First-principles data

Calculations on MoNbTa2 (F-43m) with r2SCAN yield a mean Bader charge (Ta) of 0.07 e, a mean Bader charge (Nb) of 0.43 e and a mean Bader charge (Mo) of -0.57 e.
Calculations on Nb2TiS4 (C2/m) with r2SCAN yield a mean Bader charge (Ti) of 1.63 e, a mean Bader charge (Nb) of 1.43 e and a mean Bader charge (S) of -1.12 e.
With r2SCAN, we obtain for Os3UK2O12 (C2) a mean Bader charge (K) of 0.92 e, a mean Bader charge (U) of 2.98 e, a mean Bader charge (Os) of 2.50 e and a mean Bader charge (O) of -1.03 e.
With r2SCAN, we obtain for Y4SiN3 (P63/mmc) a mean Bader charge (Y) of 1.84 e, a mean Bader charge (Si) of -1.39 e and a mean Bader charge (N) of -1.99 e.
With r2SCAN, we obtain for Sr3NiAu (C2/m) a mean Bader charge (Sr) of 1.03 e, a mean Bader charge (Ni) of -1.27 e and a mean Bader charge (Au) of -1.81 e.
Calculations on SrI2-type calcium chloride with r2SCAN yield a mean Bader charge (Ca) of 1.63 e and a mean Bader charge (Cl) of -0.81 e.
Calculations on AuF (I41/amd) with r2SCAN yield a mean Bader charge (Au) of 0.57 e and a mean Bader charge (F) of -0.57 e.
With r2SCAN, we obtain for AgCu4Pd7 (C2/m) a mean Bader charge (Pd) of -0.16 e, a mean Bader charge (Cu) of 0.26 e and a mean Bader charge (Ag) of 0.08 e.
Calculations on Ba6Ir2Au (P-31m) with r2SCAN yield a mean Bader charge (Ba) of 0.92 e, a mean Bader charge (Ir) of -1.98 e and a mean Bader charge (Au) of -1.46 e.
Calculations on AuTi2N (Cmcm) with r2SCAN yield a mean Bader charge (Ti) of 1.54 e, a mean Bader charge (Au) of -1.14 e and a mean Bader charge (N) of -1.93 e.
With r2SCAN, we obtain for RbK2GdP2O8 (P-3m1) a mean Bader charge (Rb) of 0.89 e, a mean Bader charge (K) of 0.87 e, a mean Bader charge (Gd) of 2.26 e, a mean Bader charge (P) of 3.86 e and a mean Bader charge (O) of -1.58 e.
With r2SCAN, we obtain for NiCoCaB2 (I-4m2) a mean Bader charge (Ca) of 1.40 e, a mean Bader charge (Co) of -0.11 e, a mean Bader charge (Ni) of -0.18 e and a mean Bader charge (B) of -0.55 e.